DFT (r2SCAN) run on LaIrSi [P4/nmm] finished: density = 9.02 g/cm^3, formation energy ΔEcp relative to the most competing phases = 83 meV atom⁻¹, E_coh per atom = 6.25 eV per atom
r²SCAN+rVV10 run on elpasolite Cs₂LiLuCl₆ finished: density = 4.01 g/cm^3, formation energy ΔEcp relative to the most competing phases = -27 meV atom⁻¹, E_coh per atom = 4.08 eV per atom
rev-vdW-DF2 run on ordered GaSe₀.₅S₀.₅ [R3m] finished: density = 4.44 g/cm^3, formation energy ΔEcp relative to the most competing phases = 10 meV atom⁻¹
DFT (r2SCAN) run on Ir₂TiSn [Fm3̄m] finished: density = 14.20 g/cm^3, E_coh per atom = 6.00 eV per atom, total density of states (TDOS) at EF = 0.409 per eV per atom
DFT (r2SCAN) run on B2 MgAu finished: density = 10.50 g/cm^3, formation energy ΔEcp relative to the most competing phases = -52 meV atom⁻¹, E_coh per atom = 3.18 eV per atom, total density of states (TDOS) at EF = 0.27 per eV per atom
DFT (r2SCAN) run on CsCl-type ZrPd finished: density = 8.82 g/cm^3, E_coh per atom = 5.47 eV per atom, total density of states (TDOS) at EF = 1.085 per eV per atom
DFT (r2SCAN) run on ZrMo₃ [Pm3̄n] finished: density = 9.07 g/cm^3, formation energy ΔEcp relative to the most competing phases = 354 meV atom⁻¹, E_coh per atom = 5.39 eV per atom, total density of states (TDOS) at EF = 1.01 per eV per atom
DFT (r2SCAN) run on CaNi2 [P63/mmc] finished: density = 5.75 g/cm^3, formation energy ΔEcp relative to the most competing phases = 26 meV atom⁻¹, E_coh per atom = 3.89 eV per atom, total density of states (TDOS) at EF = 0.74 per eV per atom
DFT (r2SCAN) run on KTlCO₃ [C2/c] finished: density = 5.15 g/cm^3, formation energy ΔEcp relative to the most competing phases = 10 meV atom⁻¹, E_coh per atom = 4.74 eV per atom
DFT-PBE run on CeZrRe₄ [P6₃mc] finished: density = 14.67 g/cm^3, E_coh per atom = 7.14 eV per atom, total density of states (TDOS) at EF = 1.27 per eV per atom
r²SCAN+D4 run on YGeCl₅ [P2₁/m] finished: density = 2.92 g/cm^3, formation energy ΔEcp relative to the most competing phases = 32 meV atom⁻¹
r²SCAN+rVV10 run on half-Heusler ThNiSn finished: density = 9.74 g/cm^3, formation energy ΔEcp relative to the most competing phases = -93 meV atom⁻¹, E_coh per atom = 5.67 eV per atom
DFT-PBE run on Ni2B2O [I4/mmm] finished: density = 4.49 g/cm^3, E_coh per atom = 5.68 eV per atom, total density of states (TDOS) at EF = 0.09 per eV per atom
DFT (r2SCAN) run on Ce3Ni4Si4 [Immm] finished: density = 6.71 g/cm^3, formation energy ΔEcp relative to the most competing phases = -1 meV atom⁻¹, E_coh per atom = 5.25 eV per atom, total density of states (TDOS) at EF = 0.96 per eV per atom
r²SCAN+rVV10 run on CrBrCl₂ [C2/m] finished: density = 3.57 g/cm^3, formation energy ΔEcp relative to the most competing phases = 1 meV atom⁻¹, E_coh per atom = 3.38 eV per atom
DFT (r2SCAN) run on Y₃Ni₃Al₃H [P6̄] finished: density = 5.28 g/cm^3, E_coh per atom = 4.53 eV per atom, total density of states (TDOS) at EF = 0.696 per eV per atom
r²SCAN+rVV10 run on SrCCl [P3̄m1] finished: density = 2.12 g/cm^3, E_coh per atom = 4.54 eV per atom
DFT (r2SCAN) run on TbCuS2 [P21/c] finished: density = 6.38 g/cm^3, formation energy ΔEcp relative to the most competing phases = -20 meV atom⁻¹
DFT (r2SCAN) run on Li₁₅Mg₂Ga₁₅O₃₂ [R3̄m] finished: density = 5.03 g/cm^3, formation energy ΔEcp relative to the most competing phases = 38 meV atom⁻¹, E_coh per atom = 4.71 eV per atom
r²SCAN+rVV10 run on TlZrTe2 [P3m1] finished: density = 7.06 g/cm^3, E_coh per atom = 4.07 eV per atom, total density of states (TDOS) at EF = 0.669 per eV per atom
DFT (r2SCAN) run on Ag₂HgO₂ [P4₃2₁2] finished: density = 9.19 g/cm^3, formation energy ΔEcp relative to the most competing phases = -19 meV atom⁻¹, E_coh per atom = 2.65 eV per atom
DFT (r2SCAN) run on ordered YOBr₀.₅Cl₀.₅ [P4mm] finished: density = 4.61 g/cm^3, formation energy ΔEcp relative to the most competing phases = 17 meV atom⁻¹, E_coh per atom = 6.08 eV per atom
DFT (r2SCAN) run on LiPmF₄ [I4₁/a] finished: density = 4.94 g/cm^3, formation energy ΔEcp relative to the most competing phases = 19 meV atom⁻¹
DFT (r2SCAN) run on CaAlSi [P6₃/mmc] finished: density = 2.38 g/cm^3, formation energy ΔEcp relative to the most competing phases = -6 meV atom⁻¹, E_coh per atom = 3.90 eV per atom, total density of states (TDOS) at EF = 0.43 per eV per atom
r²SCAN+rVV10 run on LiCu3SiS4 [Pnma] finished: density = 4.03 g/cm^3, E_coh per atom = 4.11 eV per atom
DFT-PBEsol run on Li2Er4H4S5 [R-3m] finished: density = 6.67 g/cm^3
DFT (r2SCAN) run on ErNiB₄ [Pbam] finished: density = 7.93 g/cm^3, formation energy ΔEcp relative to the most competing phases = 36 meV atom⁻¹, total density of states (TDOS) at EF = 0.28 per eV per atom
DFT (r2SCAN) run on rutile vanadium(IV) oxide finished: density = 4.72 g/cm^3, formation energy ΔEcp relative to the most competing phases = 14 meV atom⁻¹, E_coh per atom = 6.08 eV per atom [lab value: density = 4.65 g/cm³ (tetragonal, theoretical density); VO2 (P21/c): cohesive energy = 5.96 eV per atom (heats of formation)]
r²SCAN+rVV10 run on ThCu2P2 [P-3m1] finished: density = 7.82 g/cm^3, E_coh per atom = 5.23 eV per atom
r²SCAN+rVV10 run on bismuth orthoborate [Cc] finished: density = 7.04 g/cm^3, formation energy ΔEcp relative to the most competing phases = 17 meV atom⁻¹, E_coh per atom = 5.51 eV per atom
r²SCAN+rVV10 run on K2AgSbCl6 [P21/c] finished: density = 3.19 g/cm^3, formation energy ΔEcp relative to the most competing phases = 11 meV atom⁻¹, E_coh per atom = 3.08 eV per atom
r²SCAN+rVV10 run on FeSi₄P₄ [P1] finished: density = 3.41 g/cm^3, formation energy ΔEcp relative to the most competing phases = -38 meV atom⁻¹, E_coh per atom = 4.54 eV per atom